HAsTeO5 (P2_1/c, #14)
functional: r2SCAN+rVV10
electron effective mass parallel to the layers: 0.82 m₀
conduction-band density-of-states effective mass: 1.1 m₀
N_c at room temperature: 3e+19 cm⁻³
ΔE to next CB: 0.07 eV
hole mass: 2.6 m₀
in-plane hole effective mass: 1.9 m₀

RbMgAsO4·6H2O (Pmn2_1, #31)
functional: r2SCAN+rVV10
electron effective mass parallel to the layers: 0.51 m₀
conduction-band density-of-states effective mass: 0.51 m₀
N_c at room temperature: 9.1e+18 cm⁻³
ΔE to next CB: 0.98 eV
hole mass: 18 m₀
m_dh*: 16 m₀

C22H24O16Pr2 (P-1, #2)
functional: r2SCAN+rVV10
electron effective mass parallel to the layers: 8.5 m₀
conduction-band density-of-states effective mass: 8.6 m₀
N_c at room temperature: 6.3e+20 cm⁻³
ΔE to next CB: 0.15 eV
hole mass: 7.9 m₀
in-plane hole effective mass: 5.4 m₀

YTeBr (Pmmn)
functional: r2SCAN+rVV10
electron effective mass parallel to the layers: 0.84 m₀
conduction-band density-of-states effective mass: 1.7 m₀
N_c at room temperature: 5.7e+19 cm⁻³
ΔE to next CB: 0.00 eV
hole mass: 0.52 m₀
in-plane hole effective mass: 0.35 m₀

Na2AgCeBr8 (P-1, #2)
functional: r2SCAN+rVV10
electron effective mass parallel to the layers: 26 m₀
conduction-band density-of-states effective mass: 10 m₀
N_c at room temperature: 7.9e+20 cm⁻³
energy separation to the next conduction band of the same spin: 0.07 eV
hole mass: 9.7 m₀
in-plane hole effective mass: 7.0 m₀

C5H12BaCl2O11P2 (C2/m, #12)
functional: r2SCAN+rVV10
electron effective mass parallel to the layers: 2.9 m₀
conduction-band density-of-states effective mass: 4.0 m₀
N_c at room temperature: 2e+20 cm⁻³
ΔE to next CB: 0.03 eV
m_dh*: 15 m₀
valence-band effective DOS at room temperature: 1.5e+21 cm⁻³

copper selenite (P2_1/m, #11)
functional: r2SCAN+rVV10
electron effective mass parallel to the layers: 2.3 m₀
conduction-band density-of-states effective mass: 4.0 m₀
N_c at room temperature: 2e+20 cm⁻³
energy separation to the next conduction band of the same spin: 0.15 eV
hole mass: 6.1 m₀
in-plane hole effective mass: 4.1 m₀

PtSnO4 (C2/m, #12)
functional: r2SCAN+rVV10
electron effective mass parallel to the layers: 2.2 m₀
conduction-band density-of-states effective mass: 10 m₀
N_c at room temperature: 8.2e+20 cm⁻³
ΔE to next CB: 0.60 eV
hole mass: 3.0 m₀
in-plane hole effective mass: 3.3 m₀

CuP15 (P-1)
functional: r2SCAN+rVV10
electron effective mass parallel to the layers: 1.0 m₀
conduction-band density-of-states effective mass: 2.8 m₀
N_c at room temperature: 1.2e+20 cm⁻³
ΔE to next CB: 0.00 eV
hole mass: 1.2 m₀
in-plane hole effective mass: 0.98 m₀

C6H8CuN10O2 (P2_1/c, #14)
functional: r2SCAN+rVV10
electron effective mass parallel to the layers: 12 m₀
conduction-band density-of-states effective mass: 6.0 m₀
N_c at room temperature: 3.7e+20 cm⁻³
energy separation to the next conduction band of the same spin: 0.00 eV
energy separation to the opposite-spin conduction band minimum: 2.05 eV
hole mass: 5.9 m₀

MgN2Cl2 (C2/m)
functional: r2SCAN+rVV10
electron effective mass parallel to the layers: 1.7 m₀
conduction-band density-of-states effective mass: 5.3 m₀
N_c at room temperature: 3.1e+20 cm⁻³
ΔE to next CB: 0.67 eV
hole mass: 4.7 m₀
in-plane hole effective mass: 3.2 m₀

HoBr2Cl (C2/m)
functional: r2SCAN+rVV10
electron effective mass parallel to the layers: 1.2 m₀
conduction-band density-of-states effective mass: 2.6 m₀
N_c at room temperature: 1e+20 cm⁻³
ΔE to next CB: 0.06 eV
hole mass: 1.8 m₀
in-plane hole effective mass: 2.4 m₀

Sn2NbCl8 (C2/m, #12)
functional: r2SCAN+rVV10
electron effective mass parallel to the layers: 3.5 m₀
conduction-band density-of-states effective mass: 3.1 m₀
N_c at room temperature: 1.4e+20 cm⁻³
energy separation to the next conduction band of the same spin: 0.07 eV
hole mass: 2.0 m₀
in-plane hole effective mass: 1.9 m₀

CuTeSeCl (P21/c)
functional: r2SCAN+rVV10
electron effective mass parallel to the layers: 1.2 m₀
conduction-band density-of-states effective mass: 1.5 m₀
N_c at room temperature: 4.7e+19 cm⁻³
ΔE to next CB: 0.00 eV
hole mass: 2.3 m₀
in-plane hole effective mass: 1.8 m₀

CaSc2I6 (P-1, #2)
functional: r2SCAN+rVV10
electron effective mass parallel to the layers: 8.8 m₀
conduction-band density-of-states effective mass: 8.3 m₀
N_c at room temperature: 6e+20 cm⁻³
energy separation to the next conduction band of the same spin: 0.00 eV
hole mass: 7.5 m₀
in-plane hole effective mass: 5.0 m₀

BiTeSe (C2/m, #12)
functional: r2SCAN+rVV10
electron effective mass parallel to the layers: 0.54 m₀
conduction-band density-of-states effective mass: 0.67 m₀
N_c at room temperature: 1.4e+19 cm⁻³
ΔE to next CB: 0.50 eV
hole mass: 0.27 m₀
in-plane hole effective mass: 0.21 m₀